Simulation summary

Calculations on an O atom (bonded to 2 In, 1 Ga and 1 Zn; 3.43 Å from the defect) at an O vacancy holding one H (charge -1; as H on metal; the missing O was bonded to 1 In, 1 Ga and 1 Zn; nearest metals Ga at 1.4 Å, In at 1.7 Å, Zn at 2.2 Å, Zn at 3.3 Å and In at 3.5 Å) in amorphous-phase InGaZnO4 with r2SCAN (remark: such values missed their lab check; a learned potential made the glass; metals trap two of the electrons, and in HSE06 such forms are almost never as stable as charge +1) yield a ¹⁷O C_Q of 3.68 MHz and an electric-field-gradient (EFG) asymmetry η of 0.33.